Calculated properties

DFT (r2SCAN) run on missing oxygen atom in amorphous Ga-Zn oxide with an Ga-to-Zn atomic ratio of 1:1, 162-atom sample no. 8 (remark: a learned potential made the glass; not checked against measurements) finished: mean energy over all O sites, relative to the most stable form found (charge +2, each only locally relaxed) = 2.37 eV, standard deviation of the energy over all O sites (charge +2, each only locally relaxed) = 0.93 eV
r2SCAN-D4//PBE0-D3(BJ) run on the gas-phase reaction GaH2(NCO) → GaH2 + NCO (remark: not checked against measurements) finished: bond dissociation enthalpy at 298 K = 430.4 kJ/mol
rev-vdW-DF2 run on bare Ir(111) surface, ordered monolayer of the phosphonic acid C8H19O3P (R-PO(OH)2 → RPO3H* + ½ H2, R = octyl), 4.49 molecules per nm², 2 per cell finished: number of gauche bonds in the tails = 0 per cell, mean number of bonds to the surface = 2 per molecule, mean bond length from the molecule's O to the surface's Ir = 2.16 Å
LAK on r2SCAN geometries run on amorphous InGaZnO4 (cooled at 3 K/ps), O atom (bonded to 2 In and 1 Zn; 2.73 Å from the defect) at an O vacancy holding one H (charge -1; as H on metal; the missing O was bonded to 2 In and 1 Ga; nearest metals Ga at 1.5 Å, In at 1.8 Å, In at 2.3 Å, Zn at 3.1 Å and Zn at 3.2 Å) (remark: such values missed their lab check; a learned potential made the glass; it may ionize in a larger cell; metals trap two of the electrons, and in HSE06 such forms are almost never as stable as charge +1) finished: quadrupole coupling C_Q of ¹⁷O = 4.73 MHz